Computed values

H2(H3C)Si-OSi(OH)3 was studied in MP2 (PySCF), where its homolytic Si–O bond cleavage energy equals 6.146 eV and its F-atom reaction energy equals -0.667 eV.